{"compound": "bare (0001) β-Si₃N₄", "system": "surface N atom (bonded to 2 Si, and to Zn of the adsorbate; 0.2 Å below the adsorbate-free surface's top heavy atom; N-Si 1.69 to 1.73 Å, N-adsorbate Zn 1.95 Å) beside reacted ZnEt2 (split into C2H5Zn (on N and Si) and C2H5 (on Si)), adsorption density 0.67 nm⁻²", "method": "PBEsol ΔSCF on r2SCAN+rVV10 geometries", "remark": "its lab check passed, but had no case like this; the surface is metastable, as it has a lower form; other products may be lower", "nitrogen 1s ionisation energy referred to the adsorbate-free surface's vacuum level after calibration against a single measured line [eV]": 402.36, "nitrogen 1s core-electron binding energy shift (ΔCEBE) from the same level in the substrate [eV]": -0.45}
{"compound": "Ru(0001) slab with an ordered (2×2) overlayer of O adatoms in threefold hcp positions (¼ monolayer)", "system": "N atom (bonded to 2 C and Zr; one of 2 alike) of intact adsorbed ZrCp(NMe2)3, adsorption density 0.99 nm⁻²", "method": "PBEsol ΔSCF on r2SCAN+rVV10 geometries", "remark": "its lab check passed, but had no case like this; the hole is probably overscreened in this small cell", "N 1s core-level binding energy relative to EF (calibrated against one experimental peak) [eV]": 397.79}
{"compound": "bare W(110)", "system": "N atom (bonded to H, N and C, and to W of the surface) of intact adsorbed 1,2,4-triazole, coverage 0.88 per nm²", "method": "PBEsol ΔSCF on r2SCAN+rVV10 geometries", "remark": "its lab check passed, but had no case like this", "N 1s core-level binding energy relative to EF (calibrated against one experimental peak) [eV]": 400.66}
{"compound": "amorphous HfO2 and amorphous SiO2 between TiN(001) electrodes with 1.7 more O per nm²", "system": "N atom (bonded to 6 Ti at 2.11 to 2.16 Å; 4.2 Å into the electrode from the electrode's outer plane against the amorphous HfO2) in a stack", "method": "LAK ΔSCF on r2SCAN geometries", "remark": "atoms' shifts narrowly missed their lab check; one small model of the interface", "N 1s core-level binding energy referenced to EF and calibrated against one experimental peak [eV]": 397.12, "EB(N 1s) − mean EB(N 1s, electrode interior) [eV]": 0.00}
{"compound": "clean (001)-oriented C54 TiSi₂ surface", "system": "N atom (bonded to N, and to Si and 2 Ti of the surface; one of 2 alike) of intact adsorbed N2, adsorption density 0.64 nm⁻²", "method": "r2SCAN ΔSCF on r2SCAN+rVV10 geometries", "remark": "its lab check passed, but had no case like this; the thin slab distorts; the surface is metastable, as it has a lower form; a bond of the surface opens", "N 1s core-level binding energy relative to EF (calibrated against one experimental peak) [eV]": 398.09}
{"compound": "α-cristobalite SiO₂(101) with 4.9 Q³ silanols/nm²", "system": "N atom (in C6H19GaN3; bonded to 2 C and Ga; accepting an H bond from O) of reacted Ga(NMe2)3 (turned into C6H19GaN3 (with H from the slab, on O)), adsorption density 0.61 nm⁻²", "method": "HSE06 ΔSCF on r2SCAN+rVV10 geometries", "remark": "its lab check passed, but had no case like this; other products may be lower", "nitrogen 1s ionisation energy referred to the adsorbate-free surface's vacuum level after calibration against a single measured line [eV]": 404.40}
{"compound": "clean (100)-oriented TiN surface", "system": "surface N atom (bonded to 5 Ti, and to Si of the adsorbate; level with the adsorbate-free surface's top heavy atom) beside intact adsorbed SiH3(NiPr2), adsorption density 0.86 nm⁻²", "method": "PBEsol ΔSCF on r2SCAN+rVV10 geometries", "remark": "its lab check passed, but had no case like this", "N 1s core-level binding energy relative to EF (calibrated against one experimental peak) [eV]": 397.60, "nitrogen 1s core-electron binding energy shift (ΔCEBE) from the same level in the substrate [eV]": 0.17}
{"compound": "Ir(111)-(2×2) with 0.25 ML of O in fcc sites", "system": "N atom (in C6H19N3Si; bonded to 2 C and Si) of reacted SiH(NMe2)3 (rearranged), adsorption density 0.98 nm⁻²", "method": "RPBE ΔSCF on r2SCAN+rVV10 geometries", "remark": "its lab check passed, but had no case like this; other products may be lower; the hole is probably overscreened in this small cell", "N 1s core-level binding energy relative to EF (calibrated against one experimental peak) [eV]": 399.54}
{"compound": "amorphous Si2N2O with 1.7 NH2, 3.4 OH and 3.4 NH per nm²", "system": "surface N atom (bonded to 2 H and 2 Si; donating an H bond to N, donating an H bond to O; 2.1 Å below the adsorbate-free surface's top heavy atom) beside reacted hexafluoroacetylacetone (enol) (split into C5HF6O2 (with no bond to the surface) and H (on N)), adsorption density 0.85 nm⁻²", "method": "HSE06 ΔSCF on r2SCAN+rVV10 geometries", "remark": "its lab check passed, but had no case like this; one small patch, and a learned potential made the glass; the surface is metastable, as it has a lower form; other products may be lower", "nitrogen 1s ionisation energy referred to the adsorbate-free surface's vacuum level after calibration against a single measured line [eV]": 404.20, "nitrogen 1s core-electron binding energy shift (ΔCEBE) from the same level in the substrate [eV]": 1.94}
{"compound": "bare Co(0001)", "system": "N atom (in C2H6N; bonded to 2 C, and to 2 Co of the surface) of the adsorbed product of the step SiMe3* → SiMe2* + Me* (earlier: SiMe3(NMe2) dissociates at its bond to NMe2), coverage 1.19 per nm²", "method": "r2SCAN ΔSCF on r2SCAN+rVV10 geometries", "remark": "its lab check passed, but had no case like this; the product may have lower forms", "N 1s core-level binding energy relative to EF (calibrated against one experimental peak) [eV]": 397.93}
{"compound": "a-InGaZnO₄ with OH coverage of 6.9 nm⁻²", "system": "N atom (bonded to 2 C and Zr, and to Ga of the surface; N-C 1.47 Å, N-Zr 2.35 Å, N-surface Ga 2.16 Å) of intact adsorbed ZrCp(NMe2)3, adsorption density 0.86 nm⁻²", "method": "HSE06 ΔSCF on r2SCAN+rVV10 geometries", "remark": "its lab check passed, but had no case like this; one small patch, and a learned potential made the glass; the surface is metastable, as it has a lower form; at best metastable, as a reacted form is lower", "nitrogen 1s ionisation energy referred to the adsorbate-free surface's vacuum level after calibration against a single measured line [eV]": 403.22}
{"compound": "gaseous imidazole", "system": "N atom (bonded to 2 C), isolated molecule", "method": "r2SCAN ΔSCF on r2SCAN+rVV10 geometries", "N 1s ionization potential (IP, relative to vacuum, aligned to one experimental line) [eV]": 404.33, "nitrogen 1s core-electron binding energy shift (ΔCEBE) from N bonded to 3 H in gaseous NH₃ [eV]": -1.19, "initial-state N 1s chemical shift referenced to N bonded to 3 H atoms in the free NH₃ molecule [eV]": 0.07, "screening term in ΔEB(N 1s) relative to N bound to 3 H in NH₃(g) [eV]": -1.26}
{"compound": "NH₂/H-terminated AlN(101̄0) (one NH₂ on each top-layer Al, one H on each top-layer N)", "system": "surface N atom (bonded to Al, and to W of the adsorbate; accepting an H bond from N; level with the adsorbate-free surface's top heavy atom) beside the adsorbed product of the step N-H* + WF6 → N-WF5* + HF, adsorption density 1.08 nm⁻²", "method": "PBEsol ΔSCF on r2SCAN+rVV10 geometries", "remark": "its lab check passed, but had no case like this; the product may have lower forms", "nitrogen 1s ionisation energy referred to the adsorbate-free surface's vacuum level after calibration against a single measured line [eV]": 400.63, "nitrogen 1s core-electron binding energy shift (ΔCEBE) from the same level in the substrate [eV]": -0.32}
{"compound": "gaseous nitrous oxide (N2O)", "system": "N atom (bonded to N and O), isolated molecule", "method": "RPBE ΔSCF on r2SCAN+rVV10 geometries", "N 1s ionization potential (IP, relative to vacuum, aligned to one experimental line) [eV]": 412.19, "nitrogen 1s core-electron binding energy shift (ΔCEBE) from N bonded to 3 H in gaseous NH₃ [eV]": 6.67}
{"compound": "pristine p(2×2)-reconstructed Si(100) with buckled dimers", "system": "N atom (bonded to 3 Si of the surface) of reacted NF3 (split into N (on Si) and 3 × F (on Si)), adsorption density 0.85 nm⁻²", "method": "r2SCAN ΔSCF on r2SCAN+rVV10 geometries", "remark": "other products may be lower", "nitrogen 1s ionisation energy referred to the adsorbate-free surface's vacuum level after calibration against a single measured line [eV]": 402.39}
{"compound": "p(2×1)-O/Mo(110) (0.5 ML, threefold hollow)", "system": "N atom (bonded to N, and to 2 Mo of the surface) of intact adsorbed N2O, adsorption density 0.89 nm⁻²", "method": "RPBE ΔSCF on r2SCAN+rVV10 geometries", "remark": "at best metastable, as a reacted form is lower", "N 1s core-level binding energy relative to EF (calibrated against one experimental peak) [eV]": 397.28}